Calculated properties

Ru(0001) with 0.25 ML of adsorbed O was studied in RPBE (remark: the added element's arrangement is assumed), where its work function Φ equals 5.07 eV. the Ru/o-Hf₀.₅Zr₀.₅O₂/Ru stack in short circuit ((111)-oriented Pca2_1 film, (0001)-oriented metal) (8 cation planes thick, ordered alloy, hcp Ru strained to fit the film, abrupt single-domain model, polarization counted from cubic fluorite, planes counted from the interface that the polarization points away from) was studied in r2SCAN+rVV10 (remark: not checked against measurements), where its plane-resolved DOS at E = EF in cation plane no. 7 equals 0.0062 per eV per cation and its plane-resolved DOS at E = EF in cation plane no. 8 equals 0.12 per eV per cation. lutetium-doped wurtzite GaN (8.33% of cation sites) ((0001) film, equibiaxial strain +2%, one SQS realization (Ga₄₄Lu₄N₄₈), single polarization domain) was studied in r2SCAN+rVV10 (remark: not checked against measurements), where its piezoelectric stress coefficient e33 equals 1.39 C/m², its piezoelectric stress coefficient e31 equals -0.33 C/m², its piezoelectric stress coefficient e15 equals -0.19 C/m² and its e31,eff of a substrate-clamped thin film equals -0.78 C/m². the gas-phase reaction SnH3(NHtBu) → SnH2 + tBuNH2 was studied in transition-state theory on PBE0-D3(BJ) (remark: not checked against measurements), where its decadic logarithm of k∞ in s⁻¹ at a temperature of 200 °C equals -7.1, its decadic logarithm of k∞ in s⁻¹ at a temperature of 300 °C equals -3.6 and its decadic logarithm of k∞ in s⁻¹ at a temperature of 400 °C equals -1.0.